compound  symmetry  case  method  remark  result
InVO4 (indium orthovanadate)  Pban, #50  -  r²SCAN  -  calculated band-gap energy 1.36 eV
BiAlO3  P2_1/c, #14  non-spin-polarized  r²SCAN  -  calculated band-gap energy 3.32 eV
Zr3Se5  P-1, #2  -  r2SCAN+rVV10  -  mass density 5.80 g/cm³; energy relative to competing phases 9 meV per atom; cohesive energy 5.51 eV per atom; D(E_F) 0.42 per eV per atom
Mn2Al2O7  P-1  (010) surface  r²SCAN  -  surface energy σ 1.55 J/m^2
CrTiN2  R-3m  -  GGA-PBEsol  -  formation energy per atom -1.23 eV per atom
Mn6WO12  R-3  -  r²SCAN  -  bulk modulus B 176 GPa
CaCoC  P2_1/c, #14  -  r²SCAN  not an altermagnet  degree of spin polarisation of a current flowing in the best direction 0.00 %; largest altermagnetic splitting between spin-up and spin-down bands 0.00 eV; average altermagnetic (AM) splitting of opposite-spin bands 0.000 eV
Hg3Cd4Te6I2 (11-20)  P3m1, #156  -  r2SCAN+rVV10  -  surface energy σ 0.25 J/m^2